Task: estimate the r2SCAN+U+rVV10 shifted to the HSE06 gap result for FeC6O4Cl2·3H2O in C2/c.
Answer: calculated energy difference ΔE (absorption onset minus band gap) 0.10 eV, photon energy hν at the 10 per micron onset of direct absorption 1.28 eV, α_dir(589 nm) 5.5 per μm and ideal solar cell efficiency η (thickness L = 0.5 μm, direct absorption) 18.0 %

Task: estimate the r2SCAN+U shifted to the HSE06 gap result for Ruddlesden-Popper Sr3Cr2O7 in I4/mmm.
Answer: calculated energy difference ΔE (absorption onset minus band gap) 0.28 eV, photon energy hν at the 10 per micron onset of direct absorption 2.58 eV, α_dir(589 nm) 0.00 per μm and ideal solar cell efficiency η (thickness L = 0.5 μm, direct absorption) 11.7 %

Task: estimate the r2SCAN+rVV10 shifted to the HSE06 gap result for C16H12CdN6S4 in P21/c.
Answer: calculated energy difference ΔE (absorption onset minus band gap) 0.17 eV, photon energy hν at the 10 per micron onset of direct absorption 2.77 eV, α_dir(589 nm) 0.023 per μm and ideal solar cell efficiency η (thickness L = 0.5 μm, direct absorption) 15.6 %

Q: What does r2SCAN+U shifted to the HSE06 gap give for CuCoO3 in R-3?
A: The calculated energy difference ΔE (absorption onset minus band gap) is 0.19 eV, the photon energy hν at the 10 per micron onset of direct absorption is 2.37 eV, the α_dir(589 nm) is 0.00 per μm and the ideal solar cell efficiency η (thickness L = 0.5 μm, direct absorption) is 14.6 %.

Q: What does r2SCAN+rVV10 shifted to the HSE06 gap give for CsKOsBr6 in C2?
A: The calculated energy difference ΔE (absorption onset minus band gap) is 0.02 eV, the photon energy hν at the 10 per micron onset of direct absorption is 2.47 eV, the α_dir(589 nm) is 0.38 per μm and the ideal solar cell efficiency η (thickness L = 0.5 μm, direct absorption) is 13.8 %.

Task: estimate the r2SCAN+rVV10 shifted to the HSE06 gap result for CuPO4 in Cc.
Answer: calculated energy difference ΔE (absorption onset minus band gap) 0.35 eV, photon energy hν at the 10 per micron onset of direct absorption 2.61 eV, α_dir(589 nm) 0.00 per μm and ideal solar cell efficiency η (thickness L = 0.5 μm, direct absorption) 10.5 %

Q: What does r2SCAN+rVV10 shifted to the HSE06 gap give for YBiTe3 in P21/m?
A: The calculated energy difference ΔE (absorption onset minus band gap) is 0.26 eV, the photon energy hν at the 10 per micron onset of direct absorption is 2.04 eV, the α_dir(589 nm) is 12 per μm and the ideal solar cell efficiency η (thickness L = 0.5 μm, direct absorption) is 23.1 %.

Q: What does r2SCAN shifted to the HSE06 gap give for KNa4CuO2Te in P4/mmm?
A: The calculated energy difference ΔE (absorption onset minus band gap) is 0.17 eV, the photon energy hν at the 10 per micron onset of direct absorption is 3.86 eV, the α_dir(589 nm) is 0.00 per μm and the ideal solar cell efficiency η (thickness L = 0.5 μm, direct absorption) is 8.9 %.

Q: What does r2SCAN+rVV10 shifted to the HSE06 gap give for CaSn3Se4 in Pm?
A: The calculated energy difference ΔE (absorption onset minus band gap) is 0.18 eV, the photon energy hν at the 10 per micron onset of direct absorption is 1.41 eV, the α_dir(589 nm) is 42 per μm and the ideal solar cell efficiency η (thickness L = 0.5 μm, direct absorption) is 17.7 %.

Q: What does r2SCAN+U+rVV10 shifted to the HSE06 gap give for Rb2VBr2Cl4 in I4/mmm?
A: The calculated energy difference ΔE (absorption onset minus band gap) is 0.43 eV, the photon energy hν at the 10 per micron onset of direct absorption is 2.41 eV, the α_dir(589 nm) is 0.012 per μm and the ideal solar cell efficiency η (thickness L = 0.5 μm, direct absorption) is 13.0 %.

Task: estimate the r2SCAN+U shifted to the HSE06 gap result for Mg3Fe2O7 in Cmc21.
Answer: calculated energy difference ΔE (absorption onset minus band gap) 0.31 eV, photon energy hν at the 10 per micron onset of direct absorption 1.91 eV, α_dir(589 nm) 14 per μm and ideal solar cell efficiency η (thickness L = 0.5 μm, direct absorption) 25.9 %

Q: What does r2SCAN shifted to the HSE06 gap give for Li3Ce2NpS6 in C2/m?
A: The calculated energy difference ΔE (absorption onset minus band gap) is 0.15 eV, the photon energy hν at the 10 per micron onset of direct absorption is 2.85 eV, the α_dir(589 nm) is 0.65 per μm and the ideal solar cell efficiency η (thickness L = 0.5 μm, direct absorption) is 17.2 %.